Simulation summary

## Rb2YNpS4 (space group P2/m)
r²SCAN+rVV10 results
energy above hull (E_hull): 3 meV atom⁻¹
cohesive energy Ec: 4.95 eV/atom
D_calc: 4.66 g cm⁻³
ΔEf with SOC: -2.026 eV/atom

## Ti2Co4GaGe (space group R-3m)
r²SCAN + spin-orbit coupling results
magnetic anisotropy energy density: -0.0052 MJ/m³
magnetocrystalline energy: -0.0008 meV per magnetic atom
magnetic polarization J (spin only): 0.36 T

## MoFeB2 (space group #38)
DFT-r2SCAN results
d ln M/d ln V: 1.67
bulk modulus: 268 GPa

## Ba6AsTe2At3 (space group C2/m)
r²SCAN+rVV10 results
DOS at EF with SOC: 0.44 per eV per atom